Formula & Symmetry & Functional & Shear elastic modulus [GPa] & Young's modulus (Y) [GPa] & Poisson coefficient & Crystal density [g/cm3] & Bulk modulus B [GPa] & Universal anisotropy factor AU \\
\hline
YFePd6 & P4/mmm, No. 123 & r²SCAN & 55.8 & 150 & 0.34 & 10.3 & 156 & 0.91 \\